Computed values

formula, space group, method, remark, excess enthalpy over a mechanical mixture of R3̄m Al₂HfN₂ and R3̄m Y₂HfN₂ [meV per atom]
YAlHfN₂, C2/m, r2SCAN+D3(BJ), doubtful: two programs disagree under rVV10, -54.21